Calculated properties

At the PBE0-D3(BJ)/SMD//B3LYP-D4 level, the aqueous cleavage of the Si-Si bond of SiH(OSiH3)2-SiH3 (a cluster model of silicon's native oxide) by acid hydrolysis with H3O⁺ (direct reaction in 1 M etchant without forming an adduct, 3 extra explicit solvent waters) (remark: this method missed its lab check; probably too high, as the hydronium must stay beside the bond) shows a Gibbs energy of the reactant complex relative to the separated reactants (25 °C) of 39.2 kJ/mol, a Gibbs energy of the transition state relative to the separated reactants (Si-O forms, Si-Si breaks and 2 H transfers, 25 °C) of 158.3 kJ/mol and a Gibbs energy of the product complex relative to the separated reactants (25 °C) of -58.9 kJ/mol.
At the r2SCAN-D4/SMD//B3LYP-D4 level, NH₃-facilitated water attack on cluster-modeled SiGe (GeH₃-SiH₃) with Ge-Si bond rupture in an aqueous medium (direct reaction in 1 M etchant without forming an adduct, 3 extra explicit solvent waters) (remark: this method missed its lab check) shows a Gibbs energy of the reactant complex relative to the separated reactants (25 °C) of 29.2 kJ/mol, a Gibbs energy of the intermediate relative to the separated reactants (with the bond broken and a new group on the center, 25 °C) of 132.0 kJ/mol, a Gibbs energy of the second transition state relative to the separated reactants (H transfer, 25 °C) of 128.1 kJ/mol and a Gibbs energy of the product complex relative to the separated reactants (25 °C) of 27.8 kJ/mol.
At the LC-ωPBE-D3(BJ)/SMD//B3LYP-D4 level, the aqueous cleavage of the In-O bond of [In(OH)3-OSi(OH)3]⁻ (a cluster model of a silicate of In) by HCl (3 further explicit waters, etchant at 1 mol/L, its parts already together, a path on which the metal first binds the new group) (remark: this method missed its lab check; includes the metal's uptake of water; the metal may hold too few waters; forms with a further bridge, which can be much lower, were left out) shows a Gibbs energy of the reactant complex relative to the separated reactants (25 °C) of -55.0 kJ/mol and a Gibbs energy of the second transition state relative to the separated reactants (2 H transfers, 25 °C) of -44.9 kJ/mol.
At the ωB97M-V/C-PCM//B3LYP-D4 level, H₃PO₄-facilitated water attack on cluster-modeled SiGe (SiH(GeH₃)(OH)-GeH₃) with Si-Ge bond rupture in an aqueous medium (direct reaction in 1 M etchant without forming an adduct, 3 extra explicit solvent waters) (remark: this method missed its lab check) shows a Gibbs energy of the reactant complex relative to the separated reactants (25 °C) of 18.8 kJ/mol, a Gibbs energy of the first transition state relative to the separated reactants (Si-O forms, Si-Ge breaks and H transfer, 25 °C) of 101.6 kJ/mol, a Gibbs energy of the intermediate relative to the separated reactants (with the bond broken and a new group on the center, 25 °C) of 87.1 kJ/mol, a Gibbs energy of the second transition state relative to the separated reactants (2 H transfers, 25 °C) of 87.6 kJ/mol and a Gibbs energy of the product complex relative to the separated reactants (25 °C) of -52.6 kJ/mol.
At the LC-ωPBE-D3(BJ)/SMD//B3LYP-D4 level, the aqueous cleavage of the Zr-O bond of ZrF3-OSi(OH)3 (a cluster model of a silicate of Zr) by F⁻ (3 further explicit waters, etchant at 1 mol/L, a path on which the metal first binds the new group) (remark: this method missed its lab check; includes the metal's uptake of water; the metal may hold too few waters; forms with a further bridge, which can be much lower, were left out) shows a Gibbs energy of the reactant complex relative to the separated reactants (25 °C) of -76.0 kJ/mol, a Gibbs energy of the first transition state relative to the separated reactants (Zr-F forms, 25 °C) of -40.7 kJ/mol, a Gibbs energy of the first intermediate relative to the separated reactants (with the bond whole and a new group other than water on the metal, 25 °C) of -96.6 kJ/mol, a Gibbs energy of the second transition state relative to the separated reactants (2 H transfers, 25 °C) of -59.4 kJ/mol, a Gibbs energy of the second intermediate relative to the separated reactants (with the bond whole and a new group other than water on the metal, 25 °C) of -70.5 kJ/mol and a Gibbs energy of the product complex relative to the separated reactants (25 °C) of -76.6 kJ/mol.
According to PBE0-D3(BJ)/SMD//B3LYP-D4, the rupture of the Si–N linkage of Si(NH₂)₂(OH)–NHSiH₃ (a molecular model of silicon nitride) on reaction with the F⁻ ion in water (with 4 extra explicit water molecules and 1 M etchant, via an associative route) (remark: this method missed its lab check) has a Gibbs energy of the reactant complex relative to the separated reactants (25 °C) of 6.0 kJ/mol, a Gibbs energy of the first transition state relative to the separated reactants (Si-F forms, 25 °C) of 46.7 kJ/mol, a Gibbs energy of the first intermediate relative to the separated reactants (adduct, 25 °C) of 27.7 kJ/mol, a Gibbs energy of the second transition state relative to the separated reactants (H transfer, 25 °C) of 55.4 kJ/mol, a Gibbs energy of the second intermediate relative to the separated reactants (adduct, 25 °C) of 54.6 kJ/mol and a Gibbs energy of the product complex relative to the separated reactants (25 °C) of 1.0 kJ/mol.
According to r2SCAN-D4/SMD//B3LYP-D4, attack of H₂O₂ on the oxidized hafnium nitride surface model Hf(OH)₃-NH₂ in water that cleaves Hf–N and leaves O–O intact (explicit solvation by 3 further H2O, 1 mol dm⁻³ etchant, mechanism in which the metal first coordinates the new ligand) (remark: this method missed its lab check; includes the metal's uptake of water; the metal may hold too few waters) has a Gibbs energy of the reactant complex relative to the separated reactants (25 °C) of -128.4 kJ/mol, a Gibbs energy of the first transition state relative to the separated reactants (Hf-O forms, 25 °C) of -92.9 kJ/mol, a Gibbs energy of the first intermediate relative to the separated reactants (with the bond whole and a new group other than water on the metal, 25 °C) of -113.7 kJ/mol, a Gibbs energy of the second transition state relative to the separated reactants (2 H transfers, 25 °C) of -102.3 kJ/mol, a Gibbs energy of the second intermediate relative to the separated reactants (with the bond whole and a new group other than water on the metal, 25 °C) of -136.4 kJ/mol and a Gibbs energy of the third transition state relative to the separated reactants (2 H transfers, 25 °C) of -131.9 kJ/mol.
According to DLPNO-CCSD(T)/CBS//B3LYP-D4 plus ωB97M-V/SMD solvation, OH⁻-induced Si–Si cleavage of SiH(SiH₃)₂-SiH₃ in water (cluster model for Si) (with 2 extra explicit water molecules and 1 M etchant, via an associative route) (remark: this method missed its lab check) has a Gibbs energy of the reactant complex relative to the separated reactants (25 °C) of 32.5 kJ/mol, a Gibbs energy of the first transition state relative to the separated reactants (Si-O forms, 25 °C) of 45.7 kJ/mol, a Gibbs energy of the first intermediate relative to the separated reactants (adduct, 25 °C) of 27.5 kJ/mol, a Gibbs energy of the second transition state relative to the separated reactants (Si-Si breaks, 25 °C) of 54.5 kJ/mol, a Gibbs energy of the second intermediate relative to the separated reactants (with the bond broken and a new group on the center, 25 °C) of 42.1 kJ/mol and a Gibbs energy of the third transition state relative to the separated reactants (H transfer, 25 °C) of 44.1 kJ/mol.
According to ωB97M-V/C-PCM//B3LYP-D4, the aqueous cleavage of the In-O bond of In(OH)F(H2O)-OIn(OH)2(H2O) (a cluster model of In2O3) by HF with H3O⁺ (3 further explicit waters, etchant at 1 mol/L, its parts already together, a path on which the metal first binds the new group) (remark: this method missed its lab check; includes the metal's uptake of water; the metal may hold too few waters; forms with a further bridge, which can be much lower, were left out) has a Gibbs energy of the reactant complex relative to the separated reactants (25 °C) of -174.0 kJ/mol, a Gibbs energy of the first transition state relative to the separated reactants (In-F forms, 25 °C) of -138.9 kJ/mol, a Gibbs energy of the intermediate relative to the separated reactants (with the bond whole and a new group other than water on the metal, 25 °C) of -190.8 kJ/mol and a Gibbs energy of the product complex relative to the separated reactants (25 °C) of -152.2 kJ/mol.
At the ωB97M-V/SMD//B3LYP-D4 level, the aqueous cleavage of the Si-O bond of Si(OSiH3)F2-OSiH3 (a cluster model of SiO2) by water (no further explicit waters, etchant at 1 mol/L, direct path with no adduct) (remark: this method missed its lab check) shows a Gibbs energy of the reactant complex relative to the separated reactants (25 °C) of 13.4 kJ/mol, a Gibbs energy of the transition state relative to the separated reactants (Si-O forms, Si-O breaks and H transfer, 25 °C) of 126.0 kJ/mol and a Gibbs energy of the product complex relative to the separated reactants (25 °C) of 27.8 kJ/mol.
According to ωB97M-V/C-PCM//B3LYP-D4, the wet chemical oxidation of the Si-Ge bond in SiGe (cluster model SiH(GeH₃)(OH)-GeH₃) by ClO⁻ in water (extra explicit H2O: 3, etchant: 1 mol/L, mechanism: one-step oxidation) (remark: this method missed its lab check) has a Gibbs energy of the reactant complex relative to the separated reactants (25 °C) of 21.5 kJ/mol, a Gibbs energy of the transition state relative to the separated reactants (Si-O forms, Ge-O forms, Si-Ge breaks and O-Cl breaks, 25 °C) of 36.6 kJ/mol and a Gibbs energy of the product complex relative to the separated reactants (25 °C) of -424.7 kJ/mol.
According to LC-ωPBE-D3(BJ)/SMD//B3LYP-D4, the cleavage of the Si–O bond by aqueous HF₂⁻ in the Si(OH)₂F-OSi(OH)₃ cluster model of SiO₂ (with 4 extra explicit water molecules and 1 M etchant, via an associative route) (remark: this method missed its lab check) has a Gibbs energy of the reactant complex relative to the separated reactants (25 °C) of -4.7 kJ/mol, a Gibbs energy of the first transition state relative to the separated reactants (Si-F forms and H transfer, 25 °C) of 22.6 kJ/mol, a Gibbs energy of the intermediate relative to the separated reactants (adduct, 25 °C) of 4.5 kJ/mol and a Gibbs energy of the product complex relative to the separated reactants (25 °C) of -5.7 kJ/mol.
According to ωB97M-V/C-PCM//B3LYP-D4, the aqueous cleavage of the Zr-N bond of ZrF3-NH2 (a cluster model of the oxidised surface of a nitride of Zr) by water (3 further explicit waters, in pure water, hydrolysis) (remark: this method missed its lab check; includes the metal's uptake of water; the metal may hold too few waters) has a Gibbs energy of the reactant complex relative to the separated reactants (25 °C) of -176.9 kJ/mol, a Gibbs energy of the transition state relative to the separated reactants (Zr-N breaks, 25 °C) of -127.5 kJ/mol and a Gibbs energy of the product complex relative to the separated reactants (25 °C) of -177.1 kJ/mol.
At the r2SCAN-D4/SMD//B3LYP-D4 level, the wet-etch step in which aqueous HF breaks the Al-N bond of [Al(OH)₃-NH₂]⁻ (model cluster for AlN at high pH) (explicit solvation by 3 further H2O, 1 mol dm⁻³ etchant, mechanism in which the metal first coordinates the new ligand) (remark: this method missed its lab check; includes the metal's uptake of water; the metal may hold too few waters) shows a Gibbs energy of the reactant complex relative to the separated reactants (25 °C) of -81.3 kJ/mol.
At the LC-ωPBE-D3(BJ)/SMD//B3LYP-D4 level, the aqueous cleavage of the Ge-Ge bond of Ge(OGeH3)2(GeH3)-GeH3 (a cluster model of germanium under its native oxide) by water (3 further explicit waters, in pure water, associative path) (remark: this method missed its lab check) shows a Gibbs energy of the reactant complex relative to the separated reactants (25 °C) of 11.0 kJ/mol, a Gibbs energy of the first intermediate relative to the separated reactants (adduct, 25 °C) of 102.2 kJ/mol, a Gibbs energy of the second transition state relative to the separated reactants (Ge-Ge breaks, 25 °C) of 150.2 kJ/mol, a Gibbs energy of the second intermediate relative to the separated reactants (with the bond broken and a new group on the center, 25 °C) of 139.8 kJ/mol and a Gibbs energy of the product complex relative to the separated reactants (25 °C) of -2.2 kJ/mol.
At the ωB97M-V/C-PCM//B3LYP-D4 level, the aqueous cleavage of the Si-Si bond of Si(OH)3-SiH2SiH3 (a cluster model of silicon) by HF (3 further explicit waters, etchant at 1 mol/L, associative path) (remark: this method missed its lab check) shows a Gibbs energy of the reactant complex relative to the separated reactants (25 °C) of 19.6 kJ/mol, a Gibbs energy of the first transition state relative to the separated reactants (Si-F forms, 25 °C) of 61.5 kJ/mol, a Gibbs energy of the first intermediate relative to the separated reactants (adduct, 25 °C) of 38.2 kJ/mol, a Gibbs energy of the second transition state relative to the separated reactants (Si-Si breaks, 25 °C) of 73.7 kJ/mol, a Gibbs energy of the second intermediate relative to the separated reactants (with the bond broken and a new group on the center, 25 °C) of 60.1 kJ/mol and a Gibbs energy of the third transition state relative to the separated reactants (2 H transfers, 25 °C) of 57.5 kJ/mol.
At the PBE0-D3(BJ)/SMD//B3LYP-D4 level, the aqueous cleavage of the Ti-N bond of Ti(OH)3-NHTi(OH)3 (a cluster model of the oxidised surface of a nitride of Ti) by two HF (3 further explicit waters, etchant at 1 mol/L, its parts already together, a path on which the metal first binds the new group) (remark: this method missed its lab check; includes the metal's uptake of water; the metal may hold too few waters; forms with a further bridge, which can be much lower, were left out) shows a Gibbs energy of the reactant complex relative to the separated reactants (25 °C) of -34.4 kJ/mol.
According to ωB97M-V/SMD//B3LYP-D4, the aqueous cleavage of the Ga-O bond of Ga(OH)F(H2O)-OGa(OH)2(H2O) (a cluster model of Ga2O3) by HF with H3O⁺ (3 further explicit waters, etchant at 1 mol/L, its parts already together, a path on which the metal first binds the new group) (remark: this method missed its lab check; includes the metal's uptake of water; the metal may hold too few waters; forms with a further bridge, which can be much lower, were left out) has a Gibbs energy of the reactant complex relative to the separated reactants (25 °C) of -57.5 kJ/mol, a Gibbs energy of the first transition state relative to the separated reactants (Ga-F forms, 25 °C) of -49.9 kJ/mol, a Gibbs energy of the first intermediate relative to the separated reactants (with the bond whole and a new group other than water on the metal, 25 °C) of -80.5 kJ/mol, a Gibbs energy of the second transition state relative to the separated reactants (H transfer, 25 °C) of -44.2 kJ/mol, a Gibbs energy of the second intermediate relative to the separated reactants (with the bond whole and a new group other than water on the metal, 25 °C) of -45.6 kJ/mol and a Gibbs energy of the third transition state relative to the separated reactants (Ga-O breaks, 25 °C) of -43.1 kJ/mol.
According to DLPNO-CCSD(T)/CBS//B3LYP-D4 plus ωB97M-V/SMD solvation, the aqueous cleavage of the Si-N bond of Si(NH2)2(OH)-NHSiH3 (a cluster model of silicon nitride) by HF (1 further explicit water, etchant at 1 mol/L, associative path) (remark: this method missed its lab check) has a Gibbs energy of the reactant complex relative to the separated reactants (25 °C) of 11.7 kJ/mol, a Gibbs energy of the first transition state relative to the separated reactants (Si-F forms, 25 °C) of 21.1 kJ/mol, a Gibbs energy of the first intermediate relative to the separated reactants (adduct, 25 °C) of -53.7 kJ/mol, a Gibbs energy of the second transition state relative to the separated reactants (2 H transfers, 25 °C) of 24.4 kJ/mol, a Gibbs energy of the second intermediate relative to the separated reactants (adduct, 25 °C) of -1.3 kJ/mol and a Gibbs energy of the third transition state relative to the separated reactants (Si-N breaks, 25 °C) of 8.5 kJ/mol.
At the r2SCAN-D4/SMD//B3LYP-D4 level, HF₂⁻-induced Si–Si cleavage of SiH₂(SiH₃)-SiH₃ in water (cluster model for Si) (with 6 extra explicit water molecules and 1 M etchant, via an associative route) (remark: this method missed its lab check) shows a Gibbs energy of the reactant complex relative to the separated reactants (25 °C) of 38.8 kJ/mol, a Gibbs energy of the first transition state relative to the separated reactants (Si-F forms, 25 °C) of 79.2 kJ/mol, a Gibbs energy of the first intermediate relative to the separated reactants (adduct, 25 °C) of 71.2 kJ/mol, a Gibbs energy of the second intermediate relative to the separated reactants (with the bond broken and a new group on the center, 25 °C) of 115.3 kJ/mol, a Gibbs energy of the third intermediate relative to the separated reactants (with the bond broken and a new group on the center, 25 °C) of 105.6 kJ/mol and a Gibbs energy of the product complex relative to the separated reactants (25 °C) of -36.9 kJ/mol.
According to LC-ωPBE-D3(BJ)/SMD//B3LYP-D4, the aqueous-phase HCl attack that cleaves the Ti–O bond of the Ti-silicate model cluster Ti(OH)₃-OSi(OH)₃ (with 3 extra waters treated explicitly, 1 mol L⁻¹ preassembled etchant, metal first coordinates the incoming group) (remark: this method missed its lab check; includes the metal's uptake of water; the metal may hold too few waters; forms with a further bridge, which can be much lower, were left out) has a Gibbs energy of the reactant complex relative to the separated reactants (25 °C) of -29.3 kJ/mol, a Gibbs energy of the second transition state relative to the separated reactants (H transfer, 25 °C) of 2.3 kJ/mol, a Gibbs energy of the second intermediate relative to the separated reactants (with the bond whole and a new group other than water on the metal, 25 °C) of -5.8 kJ/mol and a Gibbs energy of the product complex relative to the separated reactants (25 °C) of -8.2 kJ/mol.
At the DLPNO-CCSD(T)/CBS//B3LYP-D4 plus ωB97M-V/SMD solvation level, the aqueous cleavage of the Si-C bond of SiF3-CH=CH2 (a cluster model of a low-k film, as made or after a plasma) by HF (with 3 extra explicit water molecules and 1 M etchant, via an associative route) (remark: this method missed its lab check) shows a Gibbs energy of the reactant complex relative to the separated reactants (25 °C) of 36.8 kJ/mol, a Gibbs energy of the intermediate relative to the separated reactants (adduct, 25 °C) of 20.9 kJ/mol, a Gibbs energy of the second transition state relative to the separated reactants (Si-C breaks and 2 H transfers, 25 °C) of 119.2 kJ/mol and a Gibbs energy of the product complex relative to the separated reactants (25 °C) of -78.4 kJ/mol.
At the DLPNO-CCSD(T)/CBS//B3LYP-D4 plus ωB97M-V/SMD solvation level, the aqueous cleavage of the Si-Si bond of SiH2F-SiH3 (a cluster model of silicon) by NH2O⁻ (3 further explicit waters, etchant at 1 mol/L, associative path) (remark: this method missed its lab check) shows a Gibbs energy of the reactant complex relative to the separated reactants (25 °C) of 24.9 kJ/mol, a Gibbs energy of the first intermediate relative to the separated reactants (adduct, 25 °C) of -18.5 kJ/mol, a Gibbs energy of the second transition state relative to the separated reactants (Si-O forms, 25 °C) of 23.8 kJ/mol, a Gibbs energy of the second intermediate relative to the separated reactants (adduct, 25 °C) of 14.0 kJ/mol, a Gibbs energy of the third transition state relative to the separated reactants (Si-Si breaks, 25 °C) of 22.6 kJ/mol and a Gibbs energy of the third intermediate relative to the separated reactants (with the bond broken and a new group on the center, 25 °C) of -21.7 kJ/mol.
At the LC-ωPBE-D3(BJ)/SMD//B3LYP-D4 level, silicon–hydrogen bond scission in SiH(OH)₂-H on reaction with OH⁻ under aqueous conditions (with 3 extra explicit water molecules and 1 M etchant, via an associative route) (remark: this method missed its lab check) shows a Gibbs energy of the reactant complex relative to the separated reactants (25 °C) of -1.2 kJ/mol, a Gibbs energy of the first transition state relative to the separated reactants (Si-O forms, 25 °C) of 47.2 kJ/mol, a Gibbs energy of the first intermediate relative to the separated reactants (adduct, 25 °C) of 7.8 kJ/mol, a Gibbs energy of the second transition state relative to the separated reactants (Si-H breaks, 25 °C) of 36.6 kJ/mol, a Gibbs energy of the second intermediate relative to the separated reactants (with the bond broken and a new group on the center, 25 °C) of 6.2 kJ/mol and a Gibbs energy of the third transition state relative to the separated reactants (H transfer, 25 °C) of 12.0 kJ/mol.